Simulation summary

Bis(ethylcyclopentadienyl)ruthenium adsorbed on a full inhibitor layer of phenylphosphonic acid (bound by PhPO3H2 + OH* → PC6H6O3* + H2O; 3.4 per nm²), less one molecule per cell, on OH-terminated amorphous SiO2 (4.1 OH nm⁻²) (1.45 nm² supercell) was studied in transition-state theory on HSE06-D3(BJ)//r²SCAN+rVV10 (remark: not checked against measurements; one patch of a glass that a learned potential made; the slab has a lower form; with estimated vibrations), where its Arrhenius Ea for molecular desorption at 250 °C equals 0.70 eV, its log10 of the molecular desorption rate constant in s⁻¹ at 150 °C equals 9.8, its log10 of the molecular desorption rate constant in s⁻¹ at 250 °C equals 11.5 and its log10 of the molecular desorption rate constant in s⁻¹ at 350 °C equals 12.5.
Within transition-state theory on r²SCAN+rVV10, the reaction [C4H3S]* + Mo(CO)6 → [C4H3S]Mo(CO)5* + CO at a full inhibitor layer of thiophene (bound by thiophene → C4H3S* + ½ H2; 3.9 per nm²) on bare TiN(100) (1.78 nm² cell, gas at 10 Pa) (remark: not checked against measurements; with estimated vibrations) is found to have a log10 of the probability of reaction per gas-surface collision at 250 °C of -12.1.
Within r²SCAN+rVV10, the reaction RuCp2 → C10H9Ru* + H* (by C-H scission; RuCp2 = bis(cyclopentadienyl)ruthenium) on H-terminated Ru(0001) with one H atom in every fcc hollow (1.01 nm² supercell) (remark: not checked against measurements) is found to have a reaction energy to the adsorbed products relative to the separated reactants (annealed surface) of 0.55 eV.
Within r²SCAN+rVV10, (cyclopentadienyl)trimethoxohafnium adsorbed on a full inhibitor layer of acetic acid (bound by AcOH + OH* → C2H3O2* + H2O; 6.7 per nm²) on amorphous HfO2 with 6.7 OH per nm² (1.19 nm² cell) (remark: not checked against measurements; one patch of a glass that a learned potential made) is found to have a molecular adsorption energy (negative if bound) of -0.91 eV.
(2,4-dimethylpentadienyl)(ethylcyclopentadienyl)ruthenium adsorbed on a full inhibitor layer of aniline (bound by aniline → C6H6N* + ½ H2; 5.4 per nm²), less one molecule per cell, on pristine Cu(111) (1.48 nm² supercell) was studied in r²SCAN+rVV10 (remark: not checked against measurements), where its molecular adsorption energy (negative if bound) equals -0.61 eV.
The reaction MoCp2H2 → C10H11Mo* + H* (by C-H scission; MoCp2H2 = bis(cyclopentadienyl)dihydridomolybdenum) at a full inhibitor layer of butanethiol (bound by BuSH → C4H9S* + ½ H2; 6.1 per nm²), less one molecule per cell, on pristine W(110) (lateral cell area 1.48 nm², under 10 Pa of gas) was studied in transition-state theory on r²SCAN+rVV10 (remark: not checked against measurements; an unconfirmed saddle; the inhibitors move aside, over an unknown barrier; the reference layer relaxed to a lower form; with estimated vibrations), where its Arrhenius Ea of the reaction from the adsorbed state at 250 °C equals 0.88 eV, its log10(ν / s⁻¹) of the reaction out of the adsorbed state at 250 °C equals 12.2, its log10 of the rate constant from the adsorbed state in s⁻¹ at 250 °C equals 3.8, its log10(k_−1/s⁻¹) for the reverse step at 250 °C equals 7.3 and its log10 of the probability of reaction per gas-surface collision at 250 °C equals -8.9.
The reaction Si-H* + MoCl5 → Si-Cl* + MoHCl4 on 4H-SiC(0001) with 1 ML of H (one atop each surface Si) (0.98 nm² supercell) was studied in optB88-vdW//r²SCAN+rVV10 (remark: not checked against measurements; on the hexagonally stacked one of this polytype's two terraces), where its ΔE, separated reactants → adsorbed products equals -0.70 eV, its reaction energy between isolated reactants and isolated products equals -0.22 eV and its desorption energy of the gaseous by-product equals 0.48 eV.
Within rev-vdW-DF2//r²SCAN+rVV10, H2O adsorbed on a full inhibitor layer of pyridine (bound by pyridine → C5H4N* + H*; 2.0 per nm²) on amorphous MoO3 with 4.1 OH per nm² (a model of molybdenum's native oxide) (1.46 nm² cell) (remark: r2SCAN+rVV10 missed its lab check on layers' densities and losses; a structure isn't fully relaxed; its electronic state is in doubt; one patch of a glass that a learned potential made) is found to have a molecular adsorption energy (negative if bound) of -0.48 eV.
Within transition-state theory on optB88-vdW//r²SCAN+rVV10, the reaction MoCl5 → MoCl5* (between the inhibitors) at a full inhibitor layer of bis(dimethylamino)dimethylsilane (bound by SiMe2(NMe2)2 + H* → SiC4H12N* + C2H7N; 1.8 per nm²) on OH-terminated amorphous Al2O3 (7.2 OH nm⁻²) (lateral cell area 1.11 nm², under 10 Pa of gas) (remark: not checked against measurements; from a constrained structure, not a true saddle; one patch of a glass that a learned potential made; the slab has a lower form; the top may be a constrained point on the way into the layer; with estimated vibrations) is found to have an Arrhenius Ea of the reaction from the adsorbed state at 400 °C of 0.26 eV, a log10(k_−1/s⁻¹) for the reverse step at 400 °C of 4.1 and a log10 of the site-normalized forward reaction rate in s⁻¹ at 400 °C, treating the reaction as irreversible of 2.9.